1. HZO (space group No. 7), La-H pair (La(Zr)–H(i)), ferroelectric orthorhombic phase with alternating (001) planes of Hf and Zr, q = -2: r²SCAN (remark: such values missed their lab check, which had only other elements; the frozen core may make Hf's shifts 10 to 20% too large) initial-state Hf 4f binding-energy shift from the perfect crystal (one atom 2.6 Å from the defect's centre) -0.42 eV
2. zircon-type hafnium silicate, La-Si pair (La(Hf)–Si(Hf)), charge state -1: r²SCAN (remark: such values missed their lab check, which had only other elements) initial-state Hf 4f binding-energy shift from the perfect crystal (one atom 5.1 Å from the defect's centre) -0.74 eV
3. monoclinic HfO2 (space group P21/c), Ba on Hf's site next to Ti on Hf's site, charge -2: r²SCAN (remark: such values missed their lab check, which had only other elements) initial-state Hf 4f binding-energy shift from the perfect crystal (one atom 3.0 Å from the defect's centre) -0.38 eV